Computed values

Compound  Space group  Case  Functional  Tensile surface stress averaged over directions [N/m]
(001) Ni3Pt4Sn surface  I4/mmm  outermost layer half a layer of NiSn, subsurface 2 Pt  r2SCAN meta-GGA  3.0
(010) Ga4Al5 surface  Cmmm  outermost layer Ga2Al, subsurface 3 Al  r2SCAN meta-GGA  1.8
MoSi2-type Hf2Cu  I4/mmm  (001) surface, ending in half a plane of Cu over Hf  r2SCAN meta-GGA  1.2
(100) rock-salt CeN surface  -  outermost layer CeN, subsurface CeN  r2SCAN meta-GGA  1.2
(10-1) Nb3Se5Cl7 surface  P2_1/m  outermost layer 3 Se, subsurface Cl  r2SCAN+rVV10  0.0
(101) CrAu4 surface  I4/m  outermost layer half a layer of Cr, subsurface Au  r2SCAN meta-GGA  1.0
(0001) Ba7Al13 surface  P-3m1  outermost layer half a layer of Ba, subsurface Al  r2SCAN meta-GGA  0.4
(10-10) CaHgPb surface  P6_3/mmc  outermost layer half a layer of Ca, subsurface HgPb  r2SCAN meta-GGA  0.2
(-111) C18H20N4NiO6 surface  P-1  outermost layer 2 H, subsurface 2 H and HO  r2SCAN+rVV10  0.1
frohbergite (FeTe2)  -  (100) slab, outermost layer Te, subsurface Fe  r2SCAN meta-GGA  1.2
(0001) SrAl2Si2 surface  P-3m1  outermost layer half a layer of Sr, subsurface Si  r2SCAN meta-GGA  0.3
(001) Tc2P3 surface  C2/m  outermost layer TcP, subsurface P  r2SCAN meta-GGA  2.4
(001) Pr2AuP3 surface  Pnma  outermost layer Pr, subsurface 2 P  r2SCAN meta-GGA  -0.4
(010) Sc3P surface  Pnma  outermost layer Sc, subsurface ScP  r2SCAN meta-GGA  1.4
(001) ordered Ga0.5Al0.5Sb surface  P-4m2  outermost layer half a layer of Ga, subsurface Sb  r2SCAN+rVV10  0.3
(110) La2NiRh2 surface  Cmce  outermost layer half a layer of Ni, subsurface LaRh  r2SCAN meta-GGA  1.6
(101) Ti4AlBi2 surface  I4/mcm  outermost layer Ti, subsurface Bi  r2SCAN meta-GGA  0.4
(101) YSi3 surface  I4/mmm  outermost layer 2 Si, subsurface Si  r2SCAN meta-GGA  1.8
(001) Sr2NiScPO3 surface  P4/nmm  outermost layer O, subsurface Sr  r2SCAN meta-GGA  1.6
(10-10) Y3Ni2In3 surface  P-62m  outermost layer half a layer of YIn, subsurface In  r2SCAN meta-GGA  1.0
(100) Sr2Bi2O5 surface  Pnma  outermost layer O, subsurface Bi  r2SCAN meta-GGA  0.4
(001) LaPtSn3 surface  Cmmm  outermost layer half a layer of LaSn, subsurface PtSn2  r2SCAN meta-GGA  1.1
(0001) BaCo2(PO4)2 surface  R-3  outermost layer Co, subsurface 3 O  r2SCAN+U  -1.3
(111) EuNi2P4 surface  Fddd  outermost layer Eu, subsurface 2 P  r2SCAN meta-GGA  0.3